## Mg2Ni2Al intermetallic in Immm, under +4.5% shear between [001] and [100]
BEEF-vdW results
N(E) within ~0.2 eV of E_F: 0.452 states/eV per atom
elastic strain energy: 3.984 meV/atom
σ_shear: 1.831 GPa

## La4As2SSe2 in C2/m, -1% uniaxial strain along [010]
r²SCAN results
N(E) within ~0.2 eV of E_F: 0.329 states/eV per atom
elastic strain energy: 0.651 meV/atom
uniaxial stress (tension positive): -0.659 GPa